DFT results

Within r2SCAN, interstitial Au in monoclinic HfO2 [P21/c] (in its lowest form at each charge) (remark: not checked against measurements) is found to have a relaxation volume in charge state +1 with the Fermi level at the valence band maximum of 11.8 Å³, a V_rel (q = +1, EF = CBM) of 12.7 Å³, a rate of change of the formation energy with equibiaxial tensile strain in (001), charge +1, Fermi level at the top of the valence band of -215 meV/% and a strain sensitivity of the charged-state formation energy at the VBM, q = +1, uniaxial tensile stress along [100], signed per unit tensile strain of -41 meV/%.